According to r2SCAN-D4/SMD//B3LYP-D4, the aqueous reaction C2H12O4Si4 (SMILES C[Si]1(C)O[SiH2]O[SiH2]O[SiH2]O1) + H2O → Si(OH)(CH3)2(OSiH2OSiH2OSiH2OH) (undissociated molecules at 1 mol/L in pure water, no explicit solvent) (remark: checked against only a few measurements) has a change in Gibbs energy on reaction at 25 °C of 24.9 kJ/mol.